Computed values

Within r2SCAN meta-GGA, LiLa(CN2)2 (P21/m) (at 300 K) is found to have a four-phonon scattering as a percentage of all scattering of heat-carrying phonons of 7 and a percentage of lattice thermal conductivity from wave-like tunnelling of 6. Within r2SCAN+U, Fr2SrV4O12 (P4/mmm) (at 300 K) is found to have a four-phonon scattering as a percentage of all scattering of heat-carrying phonons of 14 and a percentage of lattice thermal conductivity from wave-like tunnelling of 20.